BaIrGa2 [R-3m]
functional: r²SCAN
computed band gap: 0.00 eV

AuTa [#129]
functional: MS-B86bl
computed band gap: 0.00 eV

PbZrO3 [Ima2]
functional: HSE06
computed band gap: 3.21 eV

Rh₃Ru [#194]
functional: HISS+SOC
computed band gap: 0.00 eV

B2 InRh, -1% biaxial strain in the (001) plane
functional: HSE06
computed band gap: 0.00 eV

GaCl3 [P-1], at 1.5 GPa
functional: r2SCAN+D3(BJ)
remark: doubtful
computed band gap: 4.38 eV

InGa2AlO6 [R-3]
functional: GW (G0W0@HSE06)
computed band gap: 5.30 eV

Al3PAs2 [I-4m2], +1% biaxial strain in the (001) plane
functional: PBEsol
computed band gap: 1.25 eV